First-principles data

Compound  Symmetry  System  experimental value  Method  Remark  Result
Pb3Hg5S6Se2  P3m1  -  -  PET-OMat-S (machine-learned potential)  -  cell volume per atom 31.0 A^3/atom
monoclinic Al<sub>5</sub>N<sub>2</sub>PAs<sub>2</sub>  Cm, monoclinic  -  -  DFT-PBEsol  -  cell volume per atom 16.3 A^3/atom
LuCuCd  P63/mmc  -  -  HISS  -  density of states within about 0.2 eV of the Fermi energy 0.452 states/eV per atom
monoclinic LiO<sub>8</sub>  Cm, monoclinic  -  -  DFT (r2SCAN)  -  cell volume per atom 10.3 A^3/atom
PbTiF6  Fm-3m  -1.5% uniaxial strain along [001]  -  hybrid DFT (HSE06)  -  calculated energy band gap 5.32 eV
TiCuZnAl  Pmmm  -  -  DFT-PBEsol  -  density of states within about 0.2 eV of the Fermi energy 0.685 states/eV per atom; mean carrier speed at the Fermi energy 3.630 10⁵ m/s; shear modulus (VRH average) 60.88 GPa; polycrystalline Young's modulus (Hill) 157.3 GPa; Hill-averaged Poisson ratio 0.291; polycrystalline longitudinal elastic wave velocity v<sub>l</sub> 5.856 km/s
tetragonal tantalum monosulfide  I4<sub>1</sub>md, tetragonal  -  TaS (phase not stated): density 9.2 g/cm³  DFT (r2SCAN)  -  crystallographic density D<sub>x</sub> 11.54 g/cm^3; mean nearest-neighbour distance 2.500 Å; lattice parameter along the a axis 3.311 Å; lattice constant c 11.19 Å; Ta-site bond length averaged over the 6 nearest neighbours 2.511 Å
rhombohedral CsYTlInI<sub>6</sub>  R3, rhombohedral  -  -  DFT-PBEsol  doubtful  electron band mass 2.16 m_e